Compound; Case; Method; Nearest-neighbor distance from the molecule's Mo to surface N [Å]; Nearest-neighbor distance from the molecule's O to surface Ti [Å]; Vertical position of the precursor's Mo atom relative to the topmost non-hydrogen atom of the unperturbed layer, positive above [Å]; net Bader charge of the adsorbed molecule [e]
bare TiN(100); "MoO2Cl2 adsorbed on a full inhibitor layer of benzaldehyde (bound by benzaldehyde → benzaldehyde*; 2.2 per nm²), less one molecule per cell,, 1.78 nm² cell"; r2SCAN+rVV10; 2.02; 1.92; -1.8; -1.57